PBE+D3(BJ) gives neutral gallium on the phosphorus site in cubic GaP (32-atom cell, Ga-rich) (remark: doubtful: it includes the strain energy of another functional's geometry) a formation enthalpy of 2.0 eV.
PBE+D3(BJ) predicts that a sheet of CdSnS2 [R3m] (3 layers) (remark: doubtful) has an electron affinity (EA) of 4.5 eV.
r2SCAN predicts that a cadmium-on-arsenic substitution in a sheet of As1 I3 (1 in 8) has a work function φ of 6.3 eV.
PBE gives the (100) facet of tetragonal NiAgIn4 intermetallic [I422] (10.2 Å film) a γ_surf of 0.5 J/m².
PBEsol gives In substituting for Ti in alpha-Ti [P63/mmc] (1 in 36) an energy of substitution of -0.4 eV.
PBE gives the (11-20) facet of hexagonal niobium molybdenum nitride (NbMoN2) [P-6m2] (4.4 Å film) a work function φ of 4.1 eV.
PBE predicts that the (100) facet of tetragonal As1 In5 P4 [I-4m2] (8.5 Å film) has a theoretical E_g (direct) of 1.077 eV.
PBE+D3 predicts that the (001) facet of orthorhombic zinc arsenide (ZnAs) [Pbca] (11.5 Å film) has an IP of 4.7 eV.